PBEsol on HSE06 geometries gives N on O's site next to a vacancy of O in ZrSiO4 (I41/amd) (charge 0, spin 1/2, about Cs symmetry) (remark: this charge is never the stable one) a net spin magnetization summed over all N sites of 0.11 electrons, a net spin magnetization summed over all O sites of 0.25 electrons, a net spin magnetization summed over all Si sites of 0.42 electrons and a net spin magnetization summed over all Zr sites of 0.22 electrons.
PBEsol on HSE06 geometries predicts that the Rh_i defect in β-N4Si3 (-2 charge state, spin 1/2, near-C3h symmetry) (remark: this charge is never the stable one) has a net spin magnetization summed over all N sites of 0.49 electrons, a net spin magnetization summed over all Rh sites of 0.29 electrons and a net spin magnetization summed over all Si sites of 0.22 electrons.